Calculated properties

crystal	case	functional	remark	result
NH3 adsorbed on the Ru (10-11) facet	-	detailed balance with unit sticking on optB88-vdW//rev-vdW-DF2	the same calculation in rev-vdW-DF2 missed its lab check on binding energies	log10 of the desorption rate constant in s⁻¹ (200 °C) 3.1; log10 of the desorption rate constant in s⁻¹ (300 °C) 5.1; log10 of the desorption rate constant in s⁻¹ (400 °C) 6.5
a 4-atom Co cluster on TiN(111), with a full layer of F in the places of the next N	lowest heaped or upright form	r2SCAN+rVV10	an idealized termination	shortest Co-Co distance within the cluster 2.23 Å; shortest distance to a surface F atom 2.05 Å; net Bader charge on the cluster 0.53 e; net Hirshfeld spin moment on the cluster 9.4 μB; adhesion energy against the free cluster frozen in this shape (positive if bound) 0.98 eV
aqueous [Ce(C2O4)(H2O)6]²⁺	square antiprismatic, singlet, ligand bound by 2 carboxyl O; ligand, in any protonation state: oxalate	B3LYP-D4/C-PCM with no outer waters	-	O-H bond length of the most positive H 0.972 Å; zero-point energy 445.2 kJ/mol; coordination number of Ce 8
amorphous SiO2 with 4.1 OH/nm²	reaction O-H* + AlMe3 → O-AlMe2* + CH4 (AlMe3 = trimethylaluminium) at a full inhibitor layer of acetic acid (bound by AcOH + OH* → C2H3O2* + H2O; 3.4 per nm²), less one molecule per cell,, cell footprint 1.45 nm², gas pressure set to 10 Pa	transition-state theory on r2SCAN+rVV10	not checked against measurements; one patch of a glass that a learned potential made; the slab has a lower form; with estimated vibrations	log10 of the net rate per site in s⁻¹, ignoring competing reactions (150 °C) 4.0; log10 of the net rate per site in s⁻¹, ignoring competing reactions (250 °C) 3.2; log10 of the net rate per site in s⁻¹, ignoring competing reactions (350 °C) 2.5
amorphous HfO2 with 6.7 OH per nm²	reaction O-H* + HfCp2Cl2 → O-Hf(C5H5)2Cl* + HCl (HfCp2Cl2 = dichlorobis(cyclopentadienyl)hafnium), 1.19 nm² cell, gas at 10 Pa	transition-state theory on rev-vdW-DF2//r2SCAN+rVV10	not checked against measurements; one patch of a glass that a learned potential made	Arrhenius activation energy of desorption of the gaseous product (250 °C) 0.39 eV; log10 of the rate constant of desorption of the gaseous product in s⁻¹ (250 °C) 11.3
an adlayer of acac on Al/Ir-terminated IrAl(110)	1.79 nm² cell, acac: acetylacetonate	rev-vdW-DF2	not checked against measurements	mean formation energy per adsorbate (3.9 per nm², against CH4(g), H2O(g) and H2(g)) 4.62 eV; mean formation energy per adsorbate (4.5 per nm², against CH4(g), H2O(g) and H2(g)) 4.85 eV
gaseous Cu(vtms)	name: (vinyltrimethylsilane)copper	binary-encounter-Bethe (BEB) theory on Hartree-Fock orbitals with an ωB97M-V threshold	not checked against measurements; Hartree-Fock's electronic state may differ from DFT's	total electron-impact ionization cross section at 8 eV 0.965 Å²; total electron-impact ionization cross section at 10 eV 1.66 Å²; total electron-impact ionization cross section at 12 eV 2.22 Å²; total electron-impact ionization cross section at 15 eV 3.55 Å²; total electron-impact ionization cross section at 20 eV 7.22 Å²; total electron-impact ionization cross section at 30 eV 12.8 Å²
W(110) surface carrying 3.5 adsorbed oxygen atoms per nm², with no termination before adsorption	lateral cell area of 0.85 nm²	r2SCAN+rVV10	-	number of broken back bonds in the cell 0.0
β-phase Si3N4(0001) with mixed surface termination, 6.0 NH2 plus 6.0 NH per nm²	etch step (*N)2SiF2 + HF(g) → (*N)SiF3 + *NH (HF breaking the Si-N back bond; once the site has reacted with 1 HF; the site also has a dative bond to *NH2), lateral cell area of 1.50 nm²	r2SCAN+rVV10	-	Si-F distance at the transition state (a bond that the reaction forms) 2.41 Å; N-H distance at the transition state (a bond that the reaction forms) 1.36 Å; F-H distance at the transition state (a bond that the reaction breaks) 1.12 Å; Si-N distance at the transition state (a bond that the reaction breaks) 1.98 Å; lower bound on the transition state's imaginary frequency 493 cm-1
hydroxylated monoclinic ZrO2(-111) surface (4.5 bridging OH/nm²)	O atom (in C2F3O2; bonded to C; accepting 2 H bonds from O) of reacted CF3COOH (split into C2F3O2 (on Zr) and H (on O)), adsorbate coverage of 0.75 per nm²	r2SCAN+rVV10	other products may be lower	bond length O-C 1.23 Å; shortest hydrogen-bond length from H to its acceptor (accepted from O) 1.79 Å; height above the adsorbate-free surface's top heavy atom 1.5 Å
6-atom platinum nucleus on the clean distorted cubic TaN(100) surface	most stable structure located, not reacted with the substrate	DFT (PBEsol)	the same calculation in r2SCAN+rVV10 missed its lab check; rests on an intact structure that is metastable against reacting with the surface; a soft, vacancy-free slab, unlike the real crystal	energy to split into adsorbed clusters of 4 and 2 atoms 1.92 eV
gas-phase reaction Zr(MeCp)2Me(OMe) + HF → Zr(MeCp)2MeF + MeOH	-	CCSD(T)//PBE0-D3(BJ)	not checked against measurements; the reactants first form a complex; the barrier from the reactants' complex may be much higher	activation enthalpy at 298 K (one step, from separated reactants) -27.6 kJ/mol